Simulation summary

DD-PBE0 on r²SCAN+rVV10 geometries run on 16-formula-unit rock-salt MgO cell with 2 Y on the Mg sublattice and 1 empty Mg site, relaxed to zero stress, lowest-energy configuration sampled, SG C2 (remark: not checked against measurements) finished: calculated band gap = 7.37 eV
RPBE//rev-vdW-DF2 run on reaction AlH3(N(CH3)3)* → AlH2(N(CH3)3)* + H* on Al/Sc-terminated Al3Sc(111) precovered with 2.5 (MeCp) per nm², slab cell with a surface area of 2.03 nm² (remark: the surface itself rearranges; the layer rearranges into a higher form than its reference, and a lower one may exist; it may split as it lands; may include a further rebuilding of the surface; the reactant is unbound in this method, so this means little) finished: transition-state energy relative to the adsorbed reactant = 0.47 eV
r²SCAN ΔSCF run on TiN(001)/m-ZrO2(010)/TiN(001) stack, Ti atom (bonded to 4 N at 2.04 to 2.14 Å and 1 O at 2.23 Å; 3.3 Å from the defect's centre; in the electrode's outer plane) at Al on N's site (2.4 Å into the monoclinic ZrO2(010) from the electrode's outer plane) in a stack (remark: atoms' shifts narrowly missed their lab check; one small model of the interface; the stack has a lower, rebuilt form; includes a wider rearrangement of the stack; atoms move off their sites; the stack's own moments are left out) finished: EB(Ti 2p, with defect) − EB(Ti 2p, same atom without defect) = -0.38 eV
r2SCAN run on a-InZnO (In:Zn = 1:2), In atom (bonded to 6 O; to 5 O without the defect; 2.52 Å from the defect) at interstitial H (charge -1; as a hydroxyl; nearest metals Zn at 2.2 Å, In at 2.5 Å, Zn at 2.5 Å, Zn at 2.6 Å and Zn at 2.7 Å) (remark: such values missed their lab check, which had only other elements; a learned potential made the glass; it may ionize in a larger cell; metals trap two of the electrons, and in HSE06 such forms are almost never as stable as charge +1; includes a lasting rearrangement of the glass) finished: ¹¹⁵In NQCC (C_Q) = -152 MHz, quadrupole asymmetry parameter η = 0.75
r²SCAN on HSE06 geometries run on 4H-SiC, Pd atom occupying a Si lattice site (Pd_Si), 4H polytype, charge -2, spin 1, on the hexagonal site of Si, about C3v symmetry, nucleus: C with 4 Si at 1.87 to 1.90 Å, 4.77 Å from the atom with the most spin, mean of 6 alike (remark: the ground state is unsure) finished: N↑ − N↓ in the atom's Voronoi cell = 0.028 electrons
HSE06 on r²SCAN geometries run on amorphous phase of In-Ga-Zn-O with 2:1:3 cation stoichiometry, O atom (bonded to 4 Zn at 1.98 to 2.10 Å), non-defective cell, melt-quench realization 4 (remark: such values missed their lab check; a learned potential made the glass) finished: NQCC C_Q for ¹⁷O = -3.37 MHz
non-spin-polarized r²SCAN+rVV10//rev-vdW-DF2 run on reaction Al(CH3)(Cp)* → Al(Cp)* + CH3* on Ni2Al3(10-11) (remark: the same calculation in rev-vdW-DF2 missed its lab check; these minima needn't be the lowest) finished: forward energy barrier measured from the nearest reactant-side minimum along the reaction path = 0.217 eV, barrier of the reverse reaction from the nearest minimum on the product side of the transition state = 0.056 eV
rev-vdW-DF2 run on Si3H8 on the Si-terminated PtSi(011) surface (axes b < a < c) with a precoverage of 5.1 F per nm², slab cell with a surface area of 1.58 nm² (remark: it may split as it lands) finished: q_ads (Bader) = 0.17 e, work-function difference between the surface with and without the adsorbate = -0.49 eV, highest harmonic vibrational frequency of the adsorbate = 2188 cm-1